Calculated properties

compound, space group, case, method, remark, result
β-Si3N4, P63/m, "C on Si's site next to Ge on Si's site, charge +1, spin 1/2, about C1 symmetry, nucleus: Si with 4 N at 1.72 to 1.74 Å, 3.34 Å from the atom with the most spin", r2SCAN on HSE06 geometries, -, spin-up minus spin-down electron count in the atom's Voronoi cell 0.001 electrons
monoclinic HfO2, P21/c, "Nb on Hf's site next to interstitial N, charge -1, spin 1/2, about C1 symmetry, nucleus: Hf with 7 O at 2.02 to 2.28 Å, 3.28 Å from the atom with the most spin", HSE06, this charge is never the stable one, spin-up minus spin-down electron count in the atom's Voronoi cell 0.000 electrons
zinc blende GaAs, F-43m, "Be–O complex (Be(Ga)–O(As)), charge -1, spin 1/2, about Cs symmetry, nucleus: As with 4 Ga at 2.46 Å, 6.21 Å from the atom with the most spin, mean of 2 alike", r2SCAN on HSE06 geometries, this charge is never the stable one, spin-up minus spin-down electron count in the atom's Voronoi cell 0.018 electrons
alpha-Al2O3, R-3c, "Y on Al's site next to Zn on Al's site, charge +2, spin 3/2, about C1 symmetry, nucleus: Y with 8 O at 2.07 to 3.02 Å, part of the defect, 3.04 Å from the atom with the most spin", PBEsol on HSE06 geometries, the ground state is unsure, spin-up minus spin-down electron count in the atom's Voronoi cell 0.017 electrons
diamond cubic Si, Fd-3m, "In–Se complex (In(Si)–Se(Si)), charge 0, spin 1/2, about C3v symmetry, nucleus: Se with 3 Si at 2.48 Å and 1 In at 2.74 Å, part of the defect, 2.48 Å from the atom with the most spin", HSE06, probably depends on the cell's size, spin-up minus spin-down electron count in the atom's Voronoi cell 0.034 electrons; spin-up minus spin-down s occupation in the atom's PAW sphere 0.039 electrons; integrated p spin density inside the atomic PAW sphere -0.017 electrons; atomic d spin population ρ_d (PAW sphere) 0.003 electrons
diamond-cubic Ge, -, "substitutional Cu, at the measured lattice, charge -2, spin 1/2, about Cs symmetry, nucleus: Cu with 4 Ge at 2.30 to 2.35 Å, part of the defect, 2.35 Å from the atom with the most spin", HSE06, probably depends on the cell's size; sensitive to the k-mesh, spin-up minus spin-down electron count in the atom's Voronoi cell 0.166 electrons; spin-up minus spin-down s occupation in the atom's PAW sphere -0.001 electrons; integrated p spin density inside the atomic PAW sphere 0.024 electrons; atomic d spin population ρ_d (PAW sphere) 0.074 electrons
C, Fd-3m, "B–O complex (B(C)–O(C)), charge -2, spin 1/2, about C1 symmetry, nucleus: C with 4 C at 1.53 to 1.55 Å, 2.33 Å from the atom with the most spin, the higher in isotropic coupling's size of 2 such", r2SCAN on HSE06 geometries, -, spin-up minus spin-down electron count in the atom's Voronoi cell 0.036 electrons
rutile GeO₂, -, "substitutional Pt impurity at the Ge site, charge +1, spin 1/2, about D2h symmetry, nucleus: Pt with 6 O at 1.91 to 1.95 Å, part of the defect and with the most spin", DD-PBE0 on HSE06 geometries, -, spin-up minus spin-down electron count in the atom's Voronoi cell 0.437 electrons
alpha-quartz SiO₂, P3₂21, "Hf–S complex (Hf(Si)–S(O)), charge +3, spin 1/2, about C1 symmetry, nucleus: S with 1 O at 1.58 Å and 1 Si at 2.34 Å, part of the defect and with the most spin", r2SCAN on HSE06 geometries, -, spin-up minus spin-down electron count in the atom's Voronoi cell 0.704 electrons
hexagonal La₂O₃, -, "Zr–vacancy complex (Zr(La)–V(O)), charge -2, spin 3/2, on the O site with 4 La at a mean 2.39 Å, about C3v symmetry, nucleus: La with 6 O at 2.39 to 2.99 Å, with the most spin, mean of 3 alike", PBEsol on HSE06 geometries, -, spin-up minus spin-down electron count in the atom's Voronoi cell 0.406 electrons
zircon-type ZrSiO₄, -, "F–P complex (F(O)–P(Si)), charge -1, spin 1/2, about C1 symmetry, nucleus: P with 3 O at 1.62 to 1.65 Å, part of the defect, 3.06 Å from the atom with the most spin", DD-PBE0 on HSE06 geometries, this charge is never the stable one, spin-up minus spin-down electron count in the atom's Voronoi cell 0.041 electrons
HfZrO₄, Pc, "C–W complex (C(O)–W(Hf)), polar orthorhombic phase, Hf and Zr in alternate (001) planes, charge +1, spin 1/2, on the O site with 2 Hf and 1 Zr at a mean 2.11 Å, about C1 symmetry, nucleus: Zr with 6 O at 2.03 to 2.26 Å and 1 C at 2.36 Å, 2.36 Å from the atom with the most spin", r2SCAN on HSE06 geometries, this charge is never the stable one, spin-up minus spin-down electron count in the atom's Voronoi cell -0.003 electrons
zircon-type HfSiO₄, -, "substitutional Co impurity at the Hf site, charge -2, spin 3/2, about Cs symmetry, nucleus: Si with 4 O at 1.60 to 1.63 Å, 3.49 Å from the atom with the most spin", DD-PBE0 on HSE06 geometries, -, spin-up minus spin-down electron count in the atom's Voronoi cell 0.003 electrons
3C-SiC, F-43m, "substitutional Au impurity at the Si site, 3C polytype, charge -2, spin 1/2, about Cs symmetry, nucleus: Si with 4 C at 1.82 to 1.90 Å, 1.82 Å from the atom with the most spin", r2SCAN on HSE06 geometries, -, spin-up minus spin-down electron count in the atom's Voronoi cell 0.000 electrons
wurtzite AlN, P6₃mc, "Si–Zr complex (Si(Al)–Zr(Al)), charge +1, spin 1/2, about C1 symmetry, nucleus: Si with 4 N at 1.73 to 1.79 Å, part of the defect, 3.25 Å from the atom with the most spin", HSE06, -, spin-up minus spin-down electron count in the atom's Voronoi cell 0.013 electrons; spin-up minus spin-down s occupation in the atom's PAW sphere 0.004 electrons; integrated p spin density inside the atomic PAW sphere 0.005 electrons; atomic d spin population ρ_d (PAW sphere) 0.002 electrons
Si₂N₂O, Cmc2₁, "Al–Al complex (Al(Si)–Al(Si)), charge -1, spin 1/2, about C1 symmetry, nucleus: Si with 1 O at 1.63 Å and 3 N at 1.71 to 1.73 Å, 4.33 Å from the atom with the most spin", DD-PBE0 on HSE06 geometries, -, spin-up minus spin-down electron count in the atom's Voronoi cell 0.002 electrons